Formula, Space group, Theory, Magnetic moment [μ_B/atom]
Pd12Cu3Sb4, No. 220, r2SCAN meta-GGA, 0.00
Ti2Bi, I41/acd, r2SCAN meta-GGA, 0.00